Crystal & System & Method & Remark & Enthalpy relative to the separated reactants at 298 K [kJ mol⁻¹] \\
\hline
reactant complex (RC) for the insertion reaction Nb(CH$_{3}$)$_{3}$Cl$_{2}$ + SiF$_{2}$ → Nb(SiF$_{2}$CH$_{3}$)(CH$_{3}$)$_{2}$Cl$_{2}$ in the gas phase & singlet & PW6B95-D3(BJ)//ωB97X-D3(BJ) & not checked against measurements & -23.6 \\
reactant complex of the gas-phase ligand exchange Rh(EtCp)(CO)2 + Al(CH3)3 → Rh(CH3)(CO)2 + Al(EtCp)(CH3)2 & singlet & r2SCAN-D4//ωB97X-D3(BJ) & not checked against measurements & -54.5 \\
complex of Hf(CH$_{3}$)Cl$_{3}$ with Ga(CH$_{3}$)$_{2}$Cl formed when HfCl$_{4}$ and Ga(CH$_{3}$)$_{3}$ exchange ligands in the gas phase & singlet & r2SCAN-D4//ωB97X-D3(BJ) & not checked against measurements & -48.9 \\
product complex of the gas-phase ligand exchange Rh(Me-amd)(CO)2 + Al(CH3)3 → Rh(CH3)(CO)2 + Al(Me-amd)(CH3)2 & singlet; Me-amd: N,N'-dimethylacetamidinate & ωB97M-V//ωB97X-D3(BJ) & not checked against measurements & -153.4 \\
the reactant complex of the gas-phase silylation YCl3 + Si2Cl6 → Y(SiCl3)Cl2 + SiCl4 & singlet & PBE0-D3(BJ)//ωB97X-D3(BJ) & not checked against measurements & -59.4 \\
product complex of the gas-phase protolysis Rh(CH2CHCHCH2)Cp + HCl → Rh(CH2CHCHCH2)Cl + CpH & singlet & PBE0-D3(BJ)//ωB97X-D3(BJ) & not checked against measurements & -9.6 \\
complex of Co(C$_{2}$H$_{5}$)(CO)$_{3}$ with Al(CH$_{2}$CHCH$_{2}$)(C$_{2}$H$_{5}$)$_{2}$ formed when Co(CH$_{2}$CHCH$_{2}$)(CO)$_{3}$ and Al(C$_{2}$H$_{5}$)$_{3}$ exchange ligands in the gas phase & singlet & PW6B95-D3(BJ)//ωB97X-D3(BJ) & not checked against measurements & 16.7 \\
product complex of the gas-phase abstraction Co(tmeda)Cl2 + O → Co(CH3N(CH2)CH2CH2N(CH3)CH3)Cl2 + OH & quartet; tmeda: tetramethylethylenediamine & ωB97M-V//ωB97X-D3(BJ) & not checked against measurements & -315.5 \\
an intermediate of the gas-phase ligand exchange MoBr4 + BCl3 → MoBr3Cl + BBrCl2 & triplet, with both the old and the new bonds & PW6B95-D3(BJ)//ωB97X-D3(BJ) & not checked against measurements & 12.4 \\
the reactant complex of the gas-phase ligand exchange WH(CH3)5 + AlH3 → WH2(CH3)4 + AlH2(CH3) & singlet & r2SCAN-D4//ωB97X-D3(BJ) & not checked against measurements & -132.2 \\
reactant complex of the gas-phase protolysis Ru(acac)2(CO)2 + HCOOH → Ru(HCOO)(acac)(CO)2 + Hacac & singlet; Hacac: acetylacetone (enol), acac: acetylacetonate & PBE0-D3(BJ)//ωB97X-D3(BJ) & not checked against measurements & -47.7 \\
complex between the products Nb(CH$_{3}$O)$_{4}$(HCHO) and OH of the gas-phase Nb(CH$_{3}$O)$_{5}$ + O abstraction reaction & triplet & r2SCAN-D4//ωB97X-D3(BJ) & not checked against measurements & -195.1 \\